DFT results

Q: What does r2SCAN meta-GGA give for Pb4Zr2Sb2O13 (Imm2)?
A: The calculated band gap Eg is 1.92 eV.